First-principles data

Calculations on interstitial N in 4H-SiC in P63mc (4H polytype, charge 0, spin 1/2, about Cs symmetry, nucleus: C with 4 Si at 1.84 to 1.89 Å, 3.83 Å from the atom with the most spin) with HSE yield a carbon-13 contact hyperfine coupling of 12.6 MHz, a ¹³C anisotropic hyperfine parameter b (A∥ = a + 2b) of 1.71 MHz, a spin-up minus spin-down electron count in the atom's Voronoi cell of 0.015 electrons, a s contribution to the site's PAW-sphere spin magnetisation of 0.002 electrons and a p contribution to the site's PAW-sphere spin magnetisation of 0.008 electrons. With DD-PBE0 on HSE06 geometries, we obtain for Cu on C's site in C in Fd-3m (charge -2, spin 1/2, about Cs symmetry, nucleus: C with 4 C at 1.52 to 1.55 Å, 3.88 Å from the atom with the most spin) a carbon-13 contact hyperfine coupling of 8.46 MHz, a ¹³C anisotropic hyperfine parameter b (A∥ = a + 2b) of 0.97 MHz and a spin-up minus spin-down electron count in the atom's Voronoi cell of 0.007 electrons.